Task: estimate the r2SCAN+rVV10, for the best-conducting or the mean polarisation result for La3MgO (Pm-3m) (remark: above a zero of ε1 at 1.44 eV that is too damped to count).
Answer: lowest plasmon energy (best-conducting or mean polarization) 5.61 eV

Task: estimate the HSE06 result for KNiF$_{5}$ (P2$_{1}$2$_{1}$2$_{1}$, orthorhombic).
Answer: computed minimum vertical gap between the valence and conduction bands 3.38 eV

Q: What does r2SCAN give for AlN (P6$_{4}$22, hexagonal)?
A: The volumetric mass density is 3.61 g/cm^3 and the E$_{coh}$ is 5.40 eV/atom.
In the lab, AlN (P63mc) shows a density of 3.25 g/cm³ (ceramic) and a cohesive energy of 267.8 kcal/mol.

Q: What does HSE06 give for Be2BPN4 (I-42m)?
A: The computed minimum vertical gap between the valence and conduction bands is 4.84 eV, the volumetric mass density is 3.39 g/cm^3 and the energy relative to competing phases is 71 meV atom⁻¹.